Computed values

At the rVV10 level, a Si_Sn center in L12 Pt3Sn (Pm-3m, No. 221) (25% Si doping) shows a density of states within about 0.4 eV of the Fermi energy of 0.303 states/eV per atom.
According to MACE-MPA-0 (machine-learned potential), monoclinic LaN2(010) surface (C2/c, No. 15) (8.2 Å thick) has a γ_surf of 0.84 J m-2.
According to optB88-vdW, a neutral V_Ga center (4-fold site) in tetragonal La2Ir4CuGa3 (P-4m2, No. 115) (vs. pure elements, 30 atoms/cell) (remark: doubtful: it includes the strain energy of another functional's geometry) has an E_form of 2.45 eV.
According to DFT (LDA), tetragonal SnTe3(110) surface (P4/mmm, No. 123) (12.6 Å thick) (remark: doubtful) has an electron work function of 4.72 eV.